Simulation summary

half-Heusler LiZnAs, at 6 GPa
functional: r2SCAN
volume: 15.8 Å^3/atom

LaIrAu (P$\bar{6}$m2)
functional: PET-OMat-S (machine-learned potential)
remark: doubtful: the cell is unstable against strain in DFT
c$_{11}$: 131.7 GPa
c$_{12}$: 162.1 GPa
c$_{13}$: 68.35 GPa
c$_{33}$: 107.7 GPa
c$_{44}$: 20.38 GPa

Pb$_6$SnS$_7$ (R$\bar{3}$m)
functional: PBEsol
compression modulus: 60 GPa

ordered CaSe$_{0.5}$S$_{0.5}$ (R$\bar{3}$m)
functional: r2SCAN
static dielectric constant: 11.0